Calculated properties

Ta3Be2Si [Cmcm] / LDA / atomic volume: 13 Å^3/atom
Li3Ag14HBr18 [P31m] / r2SCAN+D4 / atomic volume: 28 Å^3/atom
SrCa6Zn8Os(CO3)16 [R-3] / r2SCAN / atomic volume: 11 Å^3/atom
YCoC2 [P41] / r2SCAN / atomic volume: 12 Å^3/atom
K2Li3GaSe4 [Ibam] / HSE06 / atomic volume: 24 Å^3/atom
K₃NaIr₈Zn₄Ge₈ [P4mm] / r2SCAN / atomic volume: 20 Å^3/atom
Fe₅Pt₄Au [P4/m] / r2SCAN / atomic volume: 14 Å^3/atom
K3Na2Au3Hf4O12 [C2/m] / r2SCAN / atomic volume: 15 Å^3/atom
Sr4NiPd3B4N4 [Pm] / r2SCAN / atomic volume: 16 Å^3/atom
Pd₅Pb₃ [Pmmn] / r2SCAN / atomic volume: 19 Å^3/atom
ZrTiFeNiSb₂ [R3m] / r2SCAN+rVV10 / atomic volume: 18 Å^3/atom
MgNiIn₄Al₄F₃₀ [P1̄] / r2SCAN+rVV10 / atomic volume: 12 Å^3/atom
Be₃GePN₅ [C2] / r2SCAN / atomic volume: 8 Å^3/atom
NaPb2BiS4 [P2/m] / r2SCAN+rVV10 / atomic volume: 25 Å^3/atom
Co₅GeB₂ [I4/mcm] / r2SCAN / atomic volume: 10 Å^3/atom
BiSnSe3 [P21/m] / r2SCAN+rVV10 / atomic volume: 28 Å^3/atom